Computed values

* Au4In7Sb (space group P-43m): HSE06 volume 24.2 Å³ per atom